Calculated properties

Formula, Space group, System, Functional, Result
Co3RhSi8, Pm-3m, -, DFT (r2SCAN), electronic density of states near the Fermi level (within about 0.4 eV) 0.302 states/eV per atom; Γ-point frequency of the computational cell's topmost phonon branch 448.4 cm^-1; mixing energy relative to CoSi2 and RhSi2 in the Fm-3m structure 5.423 meV/atom
tetragonal Cr-Rh-Sn compound CrRh2Sn, "I4/mmm, tetragonal", -1% uniaxial strain along [110], HSE03, "electronic density of states near the Fermi level (within about 0.4 eV) 0.353 states/eV per atom; highest spin magnetic moment among all atomic sites 3.491 μB; strain energy 1.157 meV/atom; uniaxial stress (+ tensile, − compressive) -2.592 GPa"
PtSeTe, P21/m, -, r2SCAN-L, electronic density of states near the Fermi level (within about 0.4 eV) 0.349 states/eV per atom
rhombohedral titanium tantalum carbide Ti3TaC2, "R-3m, rhombohedral", -, DFT (LDA), electronic density of states near the Fermi level (within about 0.4 eV) 0.645 states/eV per atom
monoclinic hafnium zirconium titanium nitride Hf2ZrTi3N6, "C2/m, monoclinic", at 9 GPa, HSEsol+SOC, electronic density of states near the Fermi level (within about 0.4 eV) 0.295 states/eV per atom
hexagonal niobium tungsten titanium carbide NbW4TiC6, "P-6m2, hexagonal", -, PBEsol+SOC, electronic density of states near the Fermi level (within about 0.4 eV) 0.434 states/eV per atom; highest spin magnetic moment among all atomic sites 0.348 μB; largest magnitude of the atomic orbital moment μL 0.019 μB
monoclinic Ti4S5O, "C2, monoclinic", -, DFT (r2SCAN), electronic density of states near the Fermi level (within about 0.4 eV) 0.581 states/eV per atom; Hill-averaged shear modulus GH 55.79 GPa; VRH-averaged elastic modulus E 137.6 GPa; Γ-point frequency of the computational cell's topmost phonon branch 440.2 cm^-1; polycrystalline Poisson's ratio ν (Hill average) 0.233; longitudinal wave velocity of the polycrystalline aggregate 6.587 km/s
monoclinic strontium nickel silicide SrNiSi2, "C2/m, monoclinic", -, r2SCAN+rVV10, electronic density of states near the Fermi level (within about 0.4 eV) 0.342 states/eV per atom
orthorhombic barium strontium gallium silicide BaSrGa2Si2, "Pmm2, orthorhombic", -, DFT (r2SCAN), electronic density of states near the Fermi level (within about 0.4 eV) 0.377 states/eV per atom; Γ-point frequency of the computational cell's topmost phonon branch 362.2 cm^-1; mixing energy relative to SrGaSi and BaGaSi in the P-6m2 structure 10.21 meV/atom
V2HfWS8, Pmm2, on the lattice of V2TiWS8, DFT (PBEsol), electronic density of states near the Fermi level (within about 0.4 eV) 0.468 states/eV per atom; spin polarization near the Fermi level 14.55 %; highest spin magnetic moment among all atomic sites 1.028 μB
tetragonal Ba-Zn-Au compound Ba4ZnAu, "P4/mmm, tetragonal", -, DFT (PBEsol), electronic density of states near the Fermi level (within about 0.4 eV) 1.296 states/eV per atom; Γ-point frequency of the computational cell's topmost phonon branch 100.5 cm^-1
tetragonal In4Sb3Se, "I-42m, tetragonal", -, hybrid DFT (HSE06), electronic density of states near the Fermi level (within about 0.4 eV) 0.256 states/eV per atom
monoclinic zirconium titanium tin sulfide ZrTi2SnS8, "P2/m, monoclinic", -, rVV10, electronic density of states near the Fermi level (within about 0.4 eV) 0.165 states/eV per atom; Hill-averaged shear modulus GH 21.99 GPa; VRH-averaged elastic modulus E 55.59 GPa; polycrystalline Poisson's ratio ν (Hill average) 0.264
rhombohedral Pb3GeSi10, "R3m, rhombohedral", -, DFT (PBEsol), electronic density of states near the Fermi level (within about 0.4 eV) 0.167 states/eV per atom
orthorhombic Sc-Ag-Ga compound ScAgGa, "Imm2, orthorhombic", -, MS-B86bl, electronic density of states near the Fermi level (within about 0.4 eV) 0.546 states/eV per atom
orthorhombic ordered Zr1.75Ti0.25N, "Imm2, orthorhombic", -, DFT (LDA), electronic density of states near the Fermi level (within about 0.4 eV) 0.546 states/eV per atom
tetragonal Li-Hf-Zn-In compound Li4Hf2ZnIn5, "I4/mmm, tetragonal", -, DFT (PBEsol), electronic density of states near the Fermi level (within about 0.4 eV) 0.367 states/eV per atom; Hill-averaged shear modulus GH 34.42 GPa; VRH-averaged elastic modulus E 85.88 GPa; Γ-point frequency of the computational cell's topmost phonon branch 374.9 cm^-1; mixing energy relative to Li2HfZn3 and Li2HfIn3 in the P4/mmm structure 3.518 meV/atom; polycrystalline Poisson's ratio ν (Hill average) 0.247
tetragonal Ir-Ni-Cu compound IrNiCu4, "P4/mmm, tetragonal", -, DFT (r2SCAN), electronic density of states near the Fermi level (within about 0.4 eV) 0.787 states/eV per atom
monoclinic ordered Sn0.375Si0.125Ge0.5, "Pm, monoclinic", -, hybrid DFT (HSE06), electronic density of states near the Fermi level (within about 0.4 eV) 0.029 states/eV per atom; mixing energy relative to SnGe and SiGe in the Pmna structure 28.69 meV/atom
monoclinic SrZnInCdGa, "C2, monoclinic", -, DFT (LDA), electronic density of states near the Fermi level (within about 0.4 eV) 0.434 states/eV per atom
orthorhombic Zr-Ta-Mo compound ZrTaMo3, "Fmm2, orthorhombic", -, hybrid DFT (HSE06), electronic density of states near the Fermi level (within about 0.4 eV) 0.683 states/eV per atom
monoclinic Ti-Mo-W-Al compound Ti4MoWAl6, "C2/m, monoclinic", "+1.6% uniaxial strain along [010], other dimensions held", DFT (PBEsol), "electronic density of states near the Fermi level (within about 0.4 eV) 0.608 states/eV per atom; strain energy 2.798 meV/atom; uniaxial stress (+ tensile, − compressive) 3.746 GPa"
trigonal strontium rhodium arsenide SrRh2As2, "P3_221, trigonal", -, HLE17, electronic density of states near the Fermi level (within about 0.4 eV) 0.377 states/eV per atom
Sn4S6TeSe, Pm, -, r2SCAN+D3(BJ), electronic density of states near the Fermi level (within about 0.4 eV) 0.073 states/eV per atom; Γ-point frequency of the computational cell's topmost phonon branch 335.3 cm^-1; mixing energy relative to Sn2S3Se and Sn2S3Te in the Pmn21 structure 2.527 meV/atom